{"formula": "Au_1 on Ta(100)", "xc": "transition-state theory on PBEsol with r2SCAN+rVV10's prefactor", "remark": "the same calculation in r2SCAN+rVV10 missed its lab check on barriers", "rate per path of hopping in the easiest direction (25 °C) [s⁻¹]": 23, "rate per path of hopping in the easiest direction (100 °C) [s⁻¹]": 3300, "rate per path of hopping in the easiest direction (250 °C) [s⁻¹]": 970000, "rate per path of hopping in the easiest direction (400 °C) [s⁻¹]": 2.3e+07}
{"formula": "H_1 on Os(0001)", "xc": "transition-state theory on r2SCAN+rVV10", "remark": "this method missed its lab check on barriers; only a scale, as the barrier is under 3 kT", "rate per path of hopping in the easiest direction (250 °C) [s⁻¹]": 1.2e+12, "rate per path of hopping in the easiest direction (400 °C) [s⁻¹]": 2.2e+12}
{"formula": "Bi_1 on Al(100)", "xc": "transition-state theory on r2SCAN+rVV10", "remark": "this method missed its lab check on barriers", "rate per path of hopping in the easiest direction (25 °C) [s⁻¹]": 6.2, "rate per path of hopping in the easiest direction (100 °C) [s⁻¹]": 1200, "rate per path of hopping in the easiest direction (250 °C) [s⁻¹]": 470000, "rate per path of hopping in the easiest direction (400 °C) [s⁻¹]": 1.3e+07}
{"formula": "S/TiN(111) (Ti-terminated, clean), single adatom", "xc": "transition-state theory on RPBE with rev-vdW-DF2's prefactor", "remark": "the same calculation in r2SCAN+rVV10 missed its lab check on barriers; the program warned about an electronic state; the slab's magnetism may be an artefact", "rate per path of hopping in the easiest direction (25 °C) [s⁻¹]": 3.8e+09, "rate per path of hopping in the easiest direction (100 °C) [s⁻¹]": 1.4e+10, "rate per path of hopping in the easiest direction (250 °C) [s⁻¹]": 5.9e+10}
{"formula": "isolated copper adatom on a two-layer pseudomorphic copper film on the (111) surface of platinum", "xc": "transition-state theory on RPBE with PBEsol's prefactor", "remark": "not checked against measurements; it's partly embedded in the top layer; the added element's arrangement is assumed; only a scale, as the barrier is under 3 kT", "rate per path of hopping in the easiest direction (25 °C) [s⁻¹]": 5.8e+11, "rate per path of hopping in the easiest direction (100 °C) [s⁻¹]": 8.8e+11, "rate per path of hopping in the easiest direction (250 °C) [s⁻¹]": 1.4e+12, "rate per path of hopping in the easiest direction (400 °C) [s⁻¹]": 1.9e+12}
{"formula": "a single Au adatom on monolayer WS2 under 1.5% of biaxial tension", "xc": "transition-state theory on r2SCAN+rVV10", "remark": "this method missed its lab check on barriers; the prefactor is assumed, and may be tenfold off; only a scale, as the barrier is under 3 kT", "rate per path of hopping in the easiest direction (250 °C) [s⁻¹]": 1.2e+12, "rate per path of hopping in the easiest direction (400 °C) [s⁻¹]": 2.5e+12}
{"formula": "F_1 on W(211)", "xc": "transition-state theory on r2SCAN+rVV10 with PBEsol's prefactor", "remark": "this method missed its lab check on barriers; the program warned about an electronic state; the slab's magnetism may be an artefact", "rate per path of hopping in the easiest direction (25 °C) [s⁻¹]": 6e+06, "rate per path of hopping in the easiest direction (100 °C) [s⁻¹]": 9.9e+07, "rate per path of hopping in the easiest direction (250 °C) [s⁻¹]": 2.4e+09, "rate per path of hopping in the easiest direction (400 °C) [s⁻¹]": 1.4e+10}
{"formula": "isolated Co_ad on Cu(100) with a 1/4 ML S adlayer", "xc": "transition-state theory on r2SCAN+rVV10", "remark": "not checked against measurements; the added element's arrangement is assumed", "rate per path of hopping in the easiest direction (25 °C) [s⁻¹]": 0.0046, "rate per path of hopping in the easiest direction (100 °C) [s⁻¹]": 5.0, "rate per path of hopping in the easiest direction (250 °C) [s⁻¹]": 15000, "rate per path of hopping in the easiest direction (400 °C) [s⁻¹]": 1.2e+06}
{"formula": "Mg_1 on Ag(100)", "xc": "transition-state theory on PBEsol with r2SCAN+rVV10's prefactor", "remark": "the same calculation in r2SCAN+rVV10 missed its lab check on barriers", "rate per path of hopping in the easiest direction (25 °C) [s⁻¹]": 1.2e+06, "rate per path of hopping in the easiest direction (100 °C) [s⁻¹]": 2.6e+07, "rate per path of hopping in the easiest direction (250 °C) [s⁻¹]": 8.6e+08, "rate per path of hopping in the easiest direction (400 °C) [s⁻¹]": 5.9e+09}
{"formula": "Bi_1 on Rh(110)", "xc": "transition-state theory on RPBE with PBEsol's prefactor", "remark": "the same calculation in r2SCAN+rVV10 missed its lab check on barriers", "rate per path of hopping in the easiest direction (25 °C) [s⁻¹]": 13000, "rate per path of hopping in the easiest direction (100 °C) [s⁻¹]": 530000, "rate per path of hopping in the easiest direction (250 °C) [s⁻¹]": 3.5e+07, "rate per path of hopping in the easiest direction (400 °C) [s⁻¹]": 3.6e+08}
{"formula": "Ni_1 on Zr(0001)", "xc": "transition-state theory on PBEsol", "remark": "the same calculation in r2SCAN+rVV10 missed its lab check on barriers; the adatom is metastable, as it's lower once it enters or rearranges the surface", "rate per path of hopping in the easiest direction (25 °C) [s⁻¹]": 2.8e+08, "rate per path of hopping in the easiest direction (100 °C) [s⁻¹]": 1.9e+09, "rate per path of hopping in the easiest direction (250 °C) [s⁻¹]": 1.6e+10, "rate per path of hopping in the easiest direction (400 °C) [s⁻¹]": 5.5e+10}
{"formula": "isolated Mn_ad on Au(111) (biaxial tension, ε = 3%)", "xc": "transition-state theory on r2SCAN+rVV10", "remark": "not checked against measurements", "rate per path of hopping in the easiest direction (25 °C) [s⁻¹]": 1.3e+11}
{"formula": "V monomer on Ni(111)", "xc": "transition-state theory on RPBE", "remark": "the same calculation in r2SCAN+rVV10 missed its lab check on barriers; functionals disagree on its spin", "rate per path of hopping in the easiest direction (25 °C) [s⁻¹]": 1.3e+11}
{"formula": "a single Ni adatom on Pd(111)", "xc": "transition-state theory on RPBE with PBEsol's prefactor", "remark": "the same calculation in r2SCAN+rVV10 missed its lab check on barriers; the slab's magnetism may be an artefact; only a scale, as the barrier is under 3 kT", "rate per path of hopping in the easiest direction (250 °C) [s⁻¹]": 1.5e+11, "rate per path of hopping in the easiest direction (400 °C) [s⁻¹]": 2.8e+11}